DFT results

[r²SCAN+rVV10] PuRbCsBr₆ (P3̄1c, No. 163): volume = 43.1 Å³/atom
[DFT-r2SCAN] Ba3Rh2In (P21/c): plasma frequency = 1.23 eV, rms Fermi velocity = 2.12 ×10⁵ m/s, resistivity times mean free path = 74.2 ×10⁻¹⁶ Ω m², lowest plasma frequency = 1.09 eV, highest plasma frequency = 1.38 eV, resistivity times mean free path along best axis = 59.3 ×10⁻¹⁶ Ω m²
[r²SCAN+U] Cr₂ScBaO₈ (P3̄m1, No. 164): nearest neighbours (Cr–O) = 1.63 Å, nearest neighbours (Sc–O) = 2.08 Å, nearest neighbours (Ba–O) = 2.82 Å
[DFT-r2SCAN] RhFeAs₆ (C2/m, No. 12): elastic constant (C46) = 0.0 GPa
[r²SCAN+U] BaCo2(AsO4)2 (R-3): shear modulus = 41.1 GPa, Young's modulus = 102 GPa, Poisson ratio = 0.25, density = 5.19 g/cm³, hydrostatic bulk modulus = 54.6 GPa, universal anisotropy index = 1.3
[DFT-r2SCAN] CuPd₄Ca₂Sb₃ (P4̄m2, No. 115): plasma frequency = 4.08 eV, rms Fermi velocity = 5.58 ×10⁵ m/s, resistivity times mean free path = 17.2 ×10⁻¹⁶ Ω m², lowest plasma frequency = 3.09 eV, highest plasma frequency = 4.50 eV, resistivity times mean free path along best axis = 14.5 ×10⁻¹⁶ Ω m²
[DFT-r2SCAN] SnAuLa₃S₇ (P6₃, No. 173): hole mass (in the ab plane) = 0.96 m_e, hole mass (along c) = 3.8 m_e
[r²SCAN with spin–orbit coupling] NbNa₅S₄Cl₂ (Amm2, No. 38): valence spin splitting = 0.00 meV, conduction spin splitting = 0.00 meV
[DFT-r2SCAN] Mg3RhIn3 (C2/m): width of hyperbolic range = 0.00 eV, mean interband ε2 from 800 to 2500 nm = 50
[r²SCAN+rVV10] Bi₂Zn₂Sr (Fmmm, No. 69): permittivity at 633 nm (ε1) = 6.6, permittivity at 633 nm (ε2) = 19
[DFT-r2SCAN] Sc3PbB (Pm-3m): colour CIELAB (L*) = 75, colour CIELAB (a*) = 1, colour CIELAB (b*) = -3, colour CIELAB (C*) = 3
[r²SCAN+rVV10] AlY₆Te₅ (C2/m, No. 12) (remark: metallic, and in good metals electrons carry most of the heat): bulk over shear modulus = 1.77, longitudinal sound speed = 4.35 km/s, transverse sound speed = 2.47 km/s, mean sound speed = 2.75 km/s, Debye temperature = 266 K, minimum lattice thermal conductivity = 0.55 W/(m K)